We ran r2SCAN shifted to the HSE06 gap on Sr<sub>6</sub>CdHfB<sub>6</sub>O<sub>18</sub> in R-3 and found that its onset of direct absorption at 1 per μm is 6.59 eV, its calculated onset above band gap is 0.58 eV, its onset of direct absorption at 10 per μm is 6.78 eV, its direct absorption at 589 nm is 0.00 per μm and its efficiency of an ideal solar cell 0.5 μm thick by direct absorption is 0.0 %. We ran r2SCAN+rVV10 on C<sub>12</sub>H<sub>10</sub>Eu<sub>2</sub>O<sub>16</sub> in P-1 and found that its elastic constant (C44) is 38.9 GPa, its elastic constant (C55) is 20.1 GPa, its elastic constant (C66) is 30.4 GPa, its elastic constant (C14) is 10.5 GPa, its elastic constant (C15) is -7.9 GPa and its elastic constant (C16) is 4.2 GPa. We ran r2SCAN+rVV10 on Ag<sub>4</sub>Br<sub>3</sub>Cl<sub>2</sub> in C2/c and found that its volume is 23.8 Å³ per atom. When VCeKCl<sub>6</sub> in P-31c is calculated with r2SCAN+U+rVV10 shifted to the HSE06 gap, the refractive index at long wavelengths is 1.64, the electronic permittivity is 2.68, the refractive index at 589 nm is 1.66, the birefringence at long wavelengths is 0.038, the birefringence at 589 nm is 0.043 and the Abbe number is 48. When InAuPtPd in F-43m is calculated with r2SCAN, the nearest neighbours (Pd–In) is 2.80 Å and the nearest neighbours (Pt–Au) is 2.80 Å. We ran r2SCAN on Sr3Ni2As4 in C2/m and found that its states at the Fermi level is 0.43 per eV per atom. When ordered LaSn<sub>2.5</sub>Ge<sub>0.5</sub> in I4mm is calculated with r2SCAN, the formation energy is -0.53 eV per atom. When the 237Np Mössbauer spectrum of Ti<sub>2</sub>NpO<sub>6</sub> in C2/m is calculated with r2SCAN, the isomer shift against NpAl2 (Np) is -5 mm/s. When ZnFr<sub>2</sub>F<sub>5</sub> in P4/mmm is calculated with r2SCAN shifted to the HSE06 gap, the calculated onset above band gap is 0.49 eV, the onset of direct absorption at 10 per μm is 3.13 eV, the direct absorption at 589 nm is 3.2 per μm and the efficiency of an ideal solar cell 0.5 μm thick by direct absorption is 13.0 %. When RuRh<sub>2</sub>O<sub>6</sub> in P4<sub>2</sub>/mnm is calculated with r2SCAN, the formation energy is -1.06 eV per atom. When InZrHfMg in P4/nmm is calculated with r2SCAN, the mean Bader basin volume (Mg) is 8.8 Å³, the mean Bader basin volume (Hf) is 20.2 Å³, the mean Bader basin volume (Zr) is 24.9 Å³ and the mean Bader basin volume (In) is 34.1 Å³. When Li<sub>2</sub>RbSeCl in I4mm is calculated with r2SCAN+rVV10, the volume is 23.5 Å³ per atom.